DFT results

HfO2(001) (monoclinic, fluorinated, bridging F: 7.6 nm⁻²), surface Hf atom (bonded to 4 O and 2 F, and to F of the adsorbate; 1.0 Å below the adsorbate-free surface's top heavy atom) beside intact adsorbed MoF6, adsorbed at an areal density of 0.95/nm² | r²SCAN ΔSCF on r²SCAN+rVV10 geometries (remark: its lab check passed, but had no case like this; one of several forms of this termination; the surface is metastable, as it has a lower form; partly dissociated, with a bond stretched by over 18%; its calibration, in a metal, may not carry over; at best metastable, as a reacted form is lower; less sure for a transition metal in a compound) | binding energy Eb of the hafnium 4f7/2 level with respect to the vacuum level of the surface without adsorbates (calibrated to one measured line) 23.49 eV
pristine aluminum (111) substrate, Hf atom (bonded to 3 N and 5 C) of intact adsorbed HfCp(NMe2)3, adsorbed at an areal density of 0.91/nm² | RPBE ΔSCF on r²SCAN+rVV10 geometries (remark: its lab check passed, but had no case like this; its calibration, in a metal, may not carry over; the hole is probably overscreened in this small cell; a charge-transfer final state, so the main line may lie higher; less sure for a transition metal in a compound) | binding energy of the Hf 4f7/2 photoemission line (zero at the Fermi level, calibrated using one measured line) 16.36 eV
bare Pd(111), Hf atom (bonded to 3 N and 5 C) of intact adsorbed HfCp(NMe2)3, coverage 0.95 per nm² | r²SCAN ΔSCF on r²SCAN+rVV10 geometries (remark: its lab check passed, but had no case like this; its calibration, in a metal, may not carry over; less sure for a transition metal in a compound) | binding energy of the Hf 4f7/2 photoemission line (zero at the Fermi level, calibrated using one measured line) 16.05 eV
diamond(111)-H, every outermost C atom singly capped by H, Hf atom (in C6H18HfN3; bonded to 3 N, and to C of the surface) of the adsorbed product of the step C-H* + Hf(NMe2)4 → C-Hf(NMe2)3* + HNMe2, adsorbed at an areal density of 1.14/nm² | PBEsol ΔSCF on r²SCAN+rVV10 geometries (remark: its lab check passed, but had no case like this; its calibration, in a metal, may not carry over; the product may have lower forms; less sure, as electrons probably drifted into a level that the hole pulls down; less sure for a transition metal in a compound) | binding energy Eb of the hafnium 4f7/2 level with respect to the vacuum level of the surface without adsorbates (calibrated to one measured line) 19.70 eV
hydroxylated monoclinic ZrO2(-111), with 4.5 bridging OH per nm², Hf atom (bonded to 4 N, and to 2 O of the surface) of intact adsorbed Hf(NMe2)4, coverage 0.75 per nm² | r²SCAN ΔSCF on r²SCAN+rVV10 geometries (remark: its lab check passed, but had no case like this; its calibration, in a metal, may not carry over; a bond of the surface opens; less sure for a transition metal in a compound) | binding energy Eb of the hafnium 4f7/2 level with respect to the vacuum level of the surface without adsorbates (calibrated to one measured line) 20.46 eV